crystal; space group; theory; volume [Å³/atom]
tetragonal RbAg2EuTe4; P4mm, No. 99; r2SCAN+rVV10; 29.8
tetragonal MgSnN2; P4/mmm, No. 123; DFT-r2SCAN; 11.0
Cs2TlNiO4; P-1; r2SCAN+U; 26.1
orthorhombic CsCuF3; Cmcm, No. 63; DFT-r2SCAN; 17.8